Simulation summary

HSE06+D3(BJ) run on Ga4TeSeS2, ultrathin sheet, +1.5% uniaxial strain along a shortest lattice vector (remark: doubtful) finished: electron affinity = 3.75 eV
EAM (force field) run on cubic TiNi3 [Fm-3m] finished: lowest optical phonon at the zone centre (negative if imaginary) = 197.0 cm⁻¹